Computed values

- CdNa₄Si₂Se₆ (C2, no. 5): r2SCAN shifted to the HSE06 gap refractive index at 589 nm in a direction 29° from the a axis 2.33, refractive index n for 589 nm light polarised at 12° to the c axis 2.41, n (E ∥ b, λ = 589 nm) 2.47